Crystal; Symmetry; Method; Enthalpy of formation [eV atom⁻¹]
tetragonal HfLa2N2Se2; #139; DFT-r2SCAN; -2.1